[r²SCAN] monoclinic La2MnVS6 in P2_1/c: magnetic moment on the manganese atom = 3.82 μ_B, magnetic moment on the vanadium atom = 1.62 μ_B
[r²SCAN] monoclinic PuVO5 in C2/c: magnetic moment on the plutonium atom = 2.68 μ_B, magnetic moment on the vanadium atom = 0.03 μ_B
[r2SCAN+rVV10] rhombohedral CrV3Se8 in R-3m: magnetic moment on the chromium atom = -2.52 μ_B, magnetic moment on the vanadium atom = 1.09 μ_B
[r²SCAN] Eu4Ge3Si in Pmm2: magnetic moment on the silicon atom = -0.05 μ_B
[r²SCAN] tetragonal Ni3RuPt12 in P4/mmm: magnetic moment on the ruthenium atom = 1.89 μ_B
[r²SCAN] trigonal Ni2Cu in P-3m1: magnetic moment on the nickel atom = 0.70 μ_B
[r²SCAN] monoclinic Y8PdCu2 in C2/m: magnetic moment on the palladium atom = 0.05 μ_B
[r²SCAN] EuGaTeO6 in P-31c: magnetic moment on the europium atom = 5.98 μ_B
[r²SCAN] orthorhombic MnCu5 in Cmmm: magnetic moment on the manganese atom = 3.88 μ_B
[r²SCAN] tetragonal Mn2Fe5SiB2 in P4/mbm: magnetic moment on the manganese atom = 3.51 μ_B
[r2SCAN+U] trigonal CaFeTeO6 in P-31c: magnetic moment on the iron atom = 3.40 μ_B
[r2SCAN+U] trigonal PbInCrF6 in P-31c: magnetic moment on the chromium atom = 2.42 μ_B
[r2SCAN+rVV10] monoclinic Rb3CeP2S8 in P2_1: magnetic moment on the cerium atom = 0.99 μ_B
[r²SCAN] tetragonal VPt9Al2 in P4/mmm: magnetic moment on the vanadium atom = 1.32 μ_B
[r²SCAN] tetragonal ThCo9Si2 in I4_1/amd: magnetic moment on the thorium atom = -0.24 μ_B, magnetic moment on the silicon atom = -0.07 μ_B
[r²SCAN] monoclinic K2PuO3 in C2/m: magnetic moment on the plutonium atom = 3.62 μ_B
[r²SCAN] hexagonal ordered V2Sn0.5Ge0.5N in P-6m2: magnetic moment on the tin atom = -0.05 μ_B, magnetic moment on the germanium atom = 0.06 μ_B
[r²SCAN] Co2PdGa3 in P4/mmm: magnetic moment on the cobalt atom = 0.91 μ_B, magnetic moment on the palladium atom = 0.04 μ_B
[r²SCAN] tetragonal Sc8GeAs5 in I-4: magnetic moment on the germanium atom = -0.06 μ_B
[r²SCAN] Mn2Pt3Ga in C2/m: magnetic moment on the gallium atom = -0.03 μ_B
[r²SCAN] CoAu2Sn4 in C2/m: magnetic moment on the cobalt atom = 0.83 μ_B
[r2SCAN+rVV10] Tl2HgNpBr6 in R3: magnetic moment on the neptunium atom = 2.97 μ_B
[r²SCAN] tetragonal CrNi14Cu in P4/mmm: magnetic moment on the chromium atom = -2.62 μ_B
[r²SCAN] orthorhombic Pd2Au in Immm: magnetic moment on the palladium atom = 0.21 μ_B, magnetic moment on the gold atom = 0.04 μ_B